{"formula": "Ru2Al3", "sg": "I4/mmm", "case": "Sc solute, element-rich limits at μi = μi(pure element) or where a vacancy formation energy reaches zero, other compounds neglected", "xc": "r2SCAN meta-GGA", "remark": "this method missed its lab check; this route is in doubt", "equilibrium activation energy of diffusion by Ru vacancies, from its most stable site (Ru-rich) [eV]": 7.93, "equilibrium activation energy of diffusion by Al vacancies, from its most stable site (Ru-rich) [eV]": 3.23, "equilibrium activation energy of diffusion by Ru vacancies, from its most stable site (Al-rich) [eV]": 3.42, "equilibrium activation energy of diffusion by Al vacancies, from its most stable site (Al-rich) [eV]": 5.10}